r²SCAN+rVV10 gives the reaction H* → H(g) (desorption of a radical) at a surface C atom on H/diamond(110) (lateral cell area of 1.07 nm²) (remark: not checked against measurements) an E$_{des}$ of 4.19 eV.
HSE06-D3(BJ)//r²SCAN+rVV10 predicts that the reaction C2H5* → C2H5(g) (desorption of a radical) at a surface In atom at the trench's edge on β2 phase of the otherwise clean InAs(001)-(2×4) surface (with a bare neighbouring As atom, 2.96 nm² surface cell) (remark: not checked against measurements) has an E$_{des}$ of 1.23 eV.
HSE06-D3(BJ)//r²SCAN+rVV10 predicts that the reaction Cl* → Cl(g) (desorption of a radical) at a surface In atom on otherwise clean InP(111)A (2×2) (with a bare neighbouring P atom, 1.80 nm² surface cell) (remark: not checked against measurements) has an E$_{des}$ of 2.44 eV.